{"compound": "monoclinic Hf2SSe5Sn", "space_group": "Cm, No. 8", "method": "r2SCAN+rVV10", "calculated widest gap near the Fermi level [eV]": 0.291, "calculated gap between filled and empty levels [eV]": 0.291}
{"compound": "trigonal Ba3CaIr2O9", "space_group": "P-3m1, No. 164", "method": "DFT-HSE06", "remark": "doubtful: the run may have ended in a false, metastable or unconverged electronic or spin state", "density of states within about 0.4 eV of the Fermi level [states/eV per atom]": 0.139}